First-principles data

monoclinic HfZrO$_4$ (001) [ferroelectric hafnia (100)] on a zinc-blende BN (100) substrate | r2SCAN+rVV10 | separation work 4.79 J m-2 | shortest nearest-neighbor distance across the interface 1.54 angstrom | interfacial dipole -3.31 eV
rhombohedral Sr$_2$NI (0001) on a monoclinic In$_2$Ge$_2$O$_7$ (110) substrate | r2SCAN+rVV10 | separation work 0.309 J m-2 | shortest nearest-neighbor distance across the interface 3.10 angstrom | interfacial dipole -1.21 eV
CuAlSe₂ (110)/LaCrO₃ (100) | r2SCAN+rVV10 | separation work 1.54 J m-2 | shortest nearest-neighbor distance across the interface 1.77 angstrom | interfacial dipole 1.31 eV
tetragonal Sn (100) on a B2 TbZn (110) substrate, fit 2 | r2SCAN+rVV10 | separation work 2.05 J m-2 | shortest nearest-neighbor distance across the interface 2.89 angstrom | ΔΦ (film relative to the substrate) 0.331 eV